First-principles data

1/2[1-10](111) slip in germanium (Ge) (Fd-3m) (shuffle set, 3% tensile strain normal to the slip plane, including work against the constant normal stress) was studied in PBEsol on r2SCAN geometries (remark: not checked against measurements), where its unstable stacking-fault energy, also relaxed sideways equals 1079 mJ/m².
Within LDA on r2SCAN geometries, slip by 1/2[1-11] on (110) in NiAl (Pm-3m) (under 3% tensile strain along the plane's normal, counting the work against that constant stress) (remark: not checked against measurements; the energy rises all the way to the end) is found to have an unstable stacking-fault energy, also relaxed sideways of 706 mJ/m².
1/6[11-2](111) slip in rhodium (Rh) (Fm-3m) (3% out-of-plane tensile strain, with work against the resulting constant stress counted in the energy) was studied in RPBE on r2SCAN geometries (remark: not checked against measurements), where its γ$_{us}$ (normal relaxation only) equals 336 mJ/m² and its γ-surface energy at the full slip vector, atoms relaxed only perpendicular to the slip plane equals 174 mJ/m².
Within r2SCAN, 1/3[1-100](0001) slip in cadmium sulfide (CdS) (P6$_{3}$mc) (glide set, ε$_{⊥}$ = −3% (tension positive), work against the corresponding fixed normal stress included) (remark: not checked against measurements) is found to have a γ$_{us}$ (normal relaxation only) of 726 mJ/m², a u$_{max}$/u$_{slip}$ on the γ-line, with relaxation only perpendicular to the slip plane of 0.5, a maximum restoring stress, relaxation along the plane normal only of 9.99 GPa and a γ-surface energy at the full slip vector, atoms relaxed only perpendicular to the slip plane of 18.5 mJ/m².